Crystal, System, Theory, Remark, "Mean F–cation bond distance, F with 4 cation neighbors, film interior [Å]", "Mean Bader charge on F with 4 cation neighbors, film interior [e]"
M-phase (P21/c) Hf0.5Zr0.5O2 (011) film with 8 layers of metal ions and vacuum on both sides, "Hf/Zr/Hf/Zr plane sequence, 3 O replaced per side per 38 Å² cell, with 2 F for every O removed", r²SCAN+rVV10, not checked against measurements, 2.41, -0.81